Compound, Space group, System, Theory, Remark, Substitution energy [eV]
Ga4NP3, #160, "Sb_P center (site 2 of 3), 1 in every 12 substituted", DFT (r2SCAN), -, 1.77
GaAlBi2, #160, "Te_Bi center (next to 3 Al and 1 Ga), 1 in every 14 substituted", DFT-PBEsol, doubtful, -0.41
W4STe7, #8, "Cl_Te center (site 2 of 7), 1 in every 14 substituted", rVV10, -, 0.06
HfSe, I41md, "P substituting for Se, 1 in 18", DFT-PBEsol, -, -0.24
Ba2SrMg, #123, "In_Mg center, 1 in every 8 substituted", SevenNet-l3i5 (machine-learned potential), -, -0.80
AgNCO, #11, "Sn_N center, 1 in every 8 substituted", rVV10, -, 2.30
Fe2CoNi9, #123, "Mn_Co center, 1 in every 4 substituted", DFT-PBEsol, -, -0.50
1T-zirconium(IV) telluride, -, "Sn_Zr center, 1 in every 9 substituted", SevenNet-l3i5 (machine-learned potential), doubtful: it includes the strain energy of another functional's geometry, 2.29
Y2GaTe, #15, "Al_Ga center, 1 in every 10 substituted", DFT (r2SCAN), -, 0.49
lutetium digermanate, #12, "N_O center (site 3 of 3), 1 in every 21 substituted", r2SCAN+D3(BJ)-ATM, doubtful: it includes the strain energy of another functional's geometry, 4.99
CrAl3, I4/mmm, "Mo substituting for Cr, 1 in 8", DFT (LDA), doubtful: it includes the strain energy of another functional's geometry, -0.68
WRh3, P63/mmc, "Ti substituting for W, 1 in 6", DFT-PBEsol, -, -1.67
In6P3AsSb2, #6, "Se_P center (site 2 of 3), 1 in every 6 substituted", DFT (r2SCAN), doubtful, -0.17
chalcopyrite silver aluminum diselenide, #122, "C_Se center, 1 in every 16 substituted", TPSS, doubtful: it includes the strain energy of another functional's geometry, 4.16
In3Al3P2As4, #156, "Si_P center (next to 4 Al), 1 in every 6 substituted", r2SCAN+D3(BJ)-ATM, doubtful, 2.34
Ga2AlAs2Sb, #156, "Te_As center (site 1 of 4), 1 in every 12 substituted", DFT (LDA), doubtful: it includes the strain energy of another functional's geometry, 0.57
chalcopyrite ZnGeAs2, I-42d, "Sn substituting for Ge, 1 in 8", PET-OMAD-S (machine-learned potential), -, 0.01
K2NiF4-type dibarium stannate, -, "Y_Ba center, 1 in every 10 substituted", PET-OMat-S (machine-learned potential), -, -0.45
A15 Nb3Al, Pm-3n, "Rh substituting for Nb, 1 in 24", PET-MAD-S 1.6 (machine-learned potential), -, -0.85
SrNbNO2, P4mm, "Ba substituting for Sr, 1 in 8", hybrid DFT (HSE06), -, 0.10
InAl4PAs4, Imm2, "Ga substituting for Al (site 2 of 4), 1 in 20", hybrid DFT (HSE06), doubtful: it includes the strain energy of another functional's geometry, 0.36
FrMnBr3, #194, "Cl_Br center, 1 in every 18 substituted", DFT-PBEsol, not the ground state, -0.30
Ta4V2C3, P3m1, "Hf substituting for Ta (site 3 of 4), 1 in 16", PET-OMat-S (machine-learned potential), -, 0.15
BaAu2O2, #70, "La_Ba center, 1 in every 6 substituted", r2SCAN+SOC, -, 0.33
HfSnS4, #12, "As_S center (next to 2 Hf and 1 Sn), 1 in every 24 substituted", DFT (LDA), doubtful: it includes the strain energy of another functional's geometry, 2.66
B2 cobalt monosilicide, -, "Zn_Co center, 1 in every 16 substituted", MACE-MPA-0 (machine-learned potential), -, 3.01
In4Al4P5Sb3, #6, "Ge_P center (site 4 of 5), 1 in every 10 substituted", DFT (LDA), doubtful: it includes the strain energy of another functional's geometry, 1.01
MnFePtNi, Imm2, "Li substituting for Ni, 1 in 8", DFT-PBEsol, -, 0.15
CoPdGe4, #166, "Ir_Co center, 1 in every 4 substituted", r2SCAN+rVV10, -, -0.42
La2Ni2SbP, #187, "Cu_Ni center (next to 3 Sb), 1 in every 8 substituted", DFT-PBEsol, -, 0.29
Y8Te, P-62m, "Bi substituting for Y (12-fold site), 1 in 24", DFT (LDA), doubtful: it includes the strain energy of another functional's geometry, -0.88
AgInSe2, R-3m, "Cu substituting for Ag, 1 in 7", DFT (r2SCAN), -, 0.53